Calculated properties

missing oxygen atom in a low-density amorphous InGaZnO4 network of 5.53 g/cm³, 168-atom supercell, sample 5, E_F at the CBM, referenced to ½O2 by HSE06 (relaxed in HSE06) (remark: a learned potential made the glass; not checked against measurements) -> formation energy at the most stable site in charge state 0 2.54 eV
fluorine-passivated Si0.5Ge0.5(100)-2×1 surface with a single F bonded to every dimer atom, etch step (*Si)SiF3 + HF(g) → *SiH + SiF4(g) (HF breaking the last Si-Si back bond; once the site has reacted with 2 F2), 1.22 nm² cell, at the silicon atom that initially has bonds of 1.56, 1.58 and 1.59 Å to fluorine and 2.34 Å to silicon and loses the 2.34 Å bond by HSE06-D3(BJ)//r2SCAN+rVV10 (remark: its k-points omit Γ, so the gap may be too wide; one random arrangement of the alloy) -> computed band gap of the thin slab before the reaction step, including surface states 2.07 eV, HOMO level of the slab before the etch step (E_vac = 0) -7.51 eV, slab conduction band minimum (CBM) including surface states, relative to vacuum, before reaction -5.44 eV